A surface Ru atom (bonded to 9 Ru, and to Cl of the adsorbate; 1.2 Å below the adsorbate-free surface's top heavy atom; one of 2 alike) beside reacted PCl3 (split into ClP (on O and Ru) and 2 × Cl (on Ru)) on Ru(0001), with a quarter layer of O in hcp hollows (2×2) (coverage 0.99 per nm²) was studied in r2SCAN on r2SCAN+rVV10 geometries (remark: other products may be lower), where its initial-state Bader charge of Ru (no core hole) equals 0.11 e, its atoms-in-molecules (AIM) charge on Ru with the core vacancy present and its charge counted equals -0.18 e and its max–min spread in initial-state Ru 3d5/2 chemical shifts among like atoms equals 0.16 eV.
Within r2SCAN on r2SCAN+rVV10 geometries, a surface Ru atom (bonded to H, 6 Al and 4 Ru, and to Si of the adsorbate; 0.1 Å above the adsorbate-free surface's top heavy atom; one of 4 alike) beside reacted Si2H6 (split into 2 × SiH (on Ru) and 4 × H (on Ru)) on clean RuAl(110) (at a coverage of 1.00/nm²) (remark: other products may be lower) is found to have an initial-state Bader charge of Ru (no core hole) of -1.89 e and an atoms-in-molecules (AIM) charge on Ru with the core vacancy present and its charge counted of -1.74 e.